Within DFT (PBEsol), magnesium zinc sulfide (MgZnS2) [Cm] is found to have a highest zone-center phonon frequency of the computed cell of 360.2 cm-1 and an energy of mixing ΔE_mix (reference states: ZnS and MgS, both in space group P63mc) of 9.725 meV per atom.
MgZnO2 [P4/mmm] was studied in DFT (PBE), where its highest zone-center phonon frequency of the computed cell equals 479.8 cm-1 and its energy of mixing ΔE_mix (reference states: ZnO and MgO, both in space group Fm-3m) equals -11.83 meV per atom.
Within GFN1-xTB (tight binding), Sn3GeSi8 [P1] is found to have a highest zone-center phonon frequency of the computed cell of 502.4 cm-1 and an energy of mixing ΔE_mix (reference states: GeSi2 and SnSi2, both in space group C2/m) of -43.48 meV per atom.
Within MACE-MPA-0+D3(BJ) (machine-learned potential), rhombohedral K2Sn2O3 is found to have a highest zone-center phonon frequency of the computed cell of 631.5 cm-1.
Within DFT (PBEsol), Pb3HfZrTiO9 [P3m1] is found to have a highest zone-center phonon frequency of the computed cell of 798.0 cm-1, an energy of mixing ΔE_mix (reference states: Pb3Zr2TiO9 and Pb3Hf2TiO9, both in space group P3m1) of 0.445 meV per atom and a hole effective mass (harmonic mean over directions) of 0.693 m₀.
MgIn2S4 [Fd-3m] was studied in DFT (PBEsol), where its highest zone-center phonon frequency of the computed cell equals 345.1 cm-1.
copper silver chloride (CuAgCl2) [P-4m2] was studied in DFT (PBE), where its highest zone-center phonon frequency of the computed cell equals 217.5 cm-1.
Within SevenNet-0 (machine-learned potential), lead zirconium hafnium oxide (Pb2ZrHfO6) [I4/m] is found to have a highest zone-center phonon frequency of the computed cell of 767.0 cm-1.